DFT results

Q: What does r²SCAN on HSE06 geometries give for the nitrogen-nitrogen pair (N(O)–N(O)) in rutile SnO₂ (space group P4₂/mnm) (charge -1, spin 1/2, about Cs symmetry, nucleus: Sn with 1 N at 2.02 Å and 5 O at 2.08 to 2.10 Å, 4.18 Å from the atom with the most spin, mean of 2 alike) (remark: the isotropic part lacks core polarization)?
A: The isotropic ¹¹⁹Sn hyperfine coupling a is 64.5 MHz and the axial ¹¹⁹Sn hyperfine coupling b (A∥ = a + 2b) is 0.99 MHz.